hydroxylated (-111) face of monoclinic-phase HfO2 bearing 2.3 terminal and 2.3 bridging OH groups per square nanometer, O atom (in C5CrO5; bonded to C; O-C 1.14 Å; one of 2 alike) of the adsorbed product of the step Cr(CO)6 → Cr(CO)5* + CO, coverage 0.76 per nm² by HSE06 ΔSCF on r2SCAN+rVV10 geometries (remark: its lab check passed, but had no case like this; the product may have lower forms; less sure, as electrons probably drifted into a level that the hole pulls down) => O 1s binding energy (referenced to the vacuum level of the adsorbate-free surface, calibrated to one measured line) 538.95 eV, binding energy offset of the oxygen 1s photoemission peak from the substrate's own peak 3.75 eV
wurtzite aluminum nitride, yttrium-hydrogen pair (Y_Al–H_i), charge -1, Cs symmetry by PBEsol at r2SCAN's lattice => average distance between the defect H atom and 2 neighboring Al atoms 1.787 angstrom
S diffusion along the coincidence interface of Ru(0001) with Si-terminated 3C-SiC(111), matched at 4:3 surface cells, rotated by 30°, SiC strained by 1.4% and 1.4% by DFT (PBEsol) (remark: the same calculation in r2SCAN missed its lab check; an idealized interface) => energy penalty for substitutional occupancy by S relative to its most stable state there 0.00 eV, energy difference between the substitutional S–vacancy pair on Ru sites and the most stable state of S there 1.31 eV, ΔE of the S interstitial or interstitialcy vs. the most stable S configuration there 1.28 eV
ZnO:Mo (P63mc, [Mo] = 2.6×10²¹ cm⁻³, 6.25% of Zn sites), periodic array of neutral dopants, at the undoped r2SCAN lattice, site symmetry m, no spin-orbit coupling by LAK on r2SCAN geometries (remark: not checked against measurements; another form is close in energy, and other methods may prefer it) => lowest maj.-spin Mo d-level centroid in the CB, E − E_VBM 2.13 eV, bottom of the lowest majority-spin Mo d level in the conduction band, above the valence band edge 1.73 eV, top of the lowest spin-majority Mo d-derived band in the CB, measured from the VBM 2.65 eV, occupied fraction of the lowest Mo d-derived majority-spin level inside the conduction band 100 %, fraction on Mo of the lowest Mo d level in the majority-spin conduction band 63 %
Q³ α-cristobalite SiO2(101) surface (4.9 SiOH nm⁻²), band of the bend of OH bonded to Si (mixed with the rock of CH3 bonded to N; antisymmetric N-C stretch of CH3 bonded to N; the higher in wavenumber of 2 such; one mode per cell) at the reacting site after the step O-SiMe3* + ZrCp(NMe2)3 → O-Zr(C5H5)(NMe2)2* + SiMe3(NMe2) (earlier: SiMe3(NMe2) binds at O-H and loses NMe2 as HNMe2), 1.6 nm² cell by r2SCAN+rVV10 (remark: such values missed their lab check in r2SCAN+rVV10; the product may have lower forms) => harmonic vibrational frequency 1190 cm-1
planar-constrained hexagonal h-Al0.67Sc0.33N with 16.7% of the cations replaced by Y, clamped to the wurtzite phase's (0001) plane at 0% biaxial strain, one quasi-random Al24Sc16Y8N48 cell by r2SCAN+rVV10 => effective coordination number around N 3.6, mean N bond length 1.977 angstrom
C (Fd-3m), B on C's site next to Ge on C's site, in its lowest form at each charge by hybrid DFT (HSE06) (remark: the pair may not be bound) => relaxation volume in charge state -1 with the Fermi level at the valence band maximum 12.5 Å³, relaxation volume ΔV_rel of the -1 charge state, Fermi energy at the conduction band edge 11.6 Å³, dΔE_f/dε for (001) in-plane biaxial strain (positive in tension), q = -1, εF = 0 at the VBM -645 meV/%, strain sensitivity of the defect formation energy under [110] uniaxial tensile stress, signed minimum over orientations (q = -1, Fermi level at VBM) -320 meV/%, strain coefficient of the formation energy (tension positive) for uniaxial loading along [110] with free lateral relaxation, most positive over orientations, charge -1, Fermi level at EV -318 meV/%
interstitial N atom beneath the Ru(10-11) surface, the most weakly bound atom of an adsorbed layer of 10.6 N atoms/nm² (7 per cell), with the others left on the surface, most stable site 2.15 to 4.3 Å deep by rev-vdW-DF2 => wavenumber ν̃ of the lowest of three localised nitrogen vibrations in a static lattice 430 cm-1, N vib. freq. (fixed host, 2nd highest of 3 modes) 514 cm-1, vibrational wavenumber of N in the frozen host (highest of its three modes) 530 cm-1
amorphous In-Ga oxide (In:Ga = 1:5), Ga atom (bonded to 4 O; 3.19 Å from the defect) at an O vacancy holding one H (charge -1; as H on metal; the missing O was bonded to 4 Ga; nearest metals Ga at 1.4 Å, Ga at 1.8 Å, Ga at 2.3 Å, Ga at 2.5 Å and Ga at 3.3 Å) by DFT (r2SCAN) (remark: not checked against measurements; a learned potential made the glass; it may ionize in a larger cell; metals trap two of the electrons, and in HSE06 such forms are almost never as stable as charge +1; without the cell's charged background, about 0.2 eV higher per unit of positive charge; with the core hole its sign may differ) => initial-state Ga 1s core-level shift (CLS) from the mean Ga binding energy in the defect-free film 0.04 eV, change in the atom's initial-state Ga 1s binding energy on introducing the defect -0.14 eV
atomic Cl adsorbed on Al/Ni-terminated NiAl(110) precovered with 5.3 C2H5 per nm², 0.94 nm² cell by RPBE//rev-vdW-DF2 (remark: the same calculation in rev-vdW-DF2 missed its lab check on clean surfaces; the layer rearranges into a lower form than its reference) => energy of adsorption (negative = exothermic) -2.66 eV, E_ads − E_ads(clean surface), positive if weaker 0.11 eV
LaF3 surface with (0001) orientation, ligand transfer F* + BBr3 → Br* + BFBr2, which hands Br to a top La atom (originally bonded to 9 F), 1.33 nm² cell by ωB97M-V//r2SCAN+rVV10 (remark: r2SCAN+rVV10 missed its lab check on barriers; a lower path may exist) => activation barrier relative to the adsorbed state 0.71 eV, apparent activation barrier relative to the separated reactants -0.85 eV, ETS − E_products(ads) 1.47 eV
Si(111)-2×2 with adatoms plus rest atoms, clean, C atom (in C2H6Ga; bonded to 3 H and Ga; one of 2 alike) of reacted GaMe3 (split into C2H6Ga (on Si) and CH3 (on Si)), coverage 0.65 per nm² by r2SCAN+rVV10 (remark: the real surface's full reconstruction is left out; other products may be lower) => C–H bond length 1.09 angstrom, C–Ga bond length 1.96 angstrom, z − z(top heavy atom of the adsorbate-free surface) 2.2 angstrom